crystal; symmetry; theory; result
DyNbO4; C2/c, No. 15; r2SCAN0; "mass per unit volume 7.33 g/cm3; ΔE vs. competing phases -122 meV atom⁻¹"
NaRu2V3O12; P-1; r2SCAN+U; "mass per unit volume 3.94 g/cm3; ΔE vs. competing phases 87 meV atom⁻¹"
TmSc2Bi; Cmcm; DFT (r2SCAN); "mass per unit volume 7.45 g/cm3; ΔE vs. competing phases 14 meV atom⁻¹; DOS(EF) 0.62 per eV per atom"
GdCo3Si2; Imma; DFT (r2SCAN); "mass per unit volume 8.05 g/cm3; ΔE vs. competing phases 31 meV atom⁻¹; atomization energy per atom 5.16 eV per atom; DOS(EF) 0.25 per eV per atom"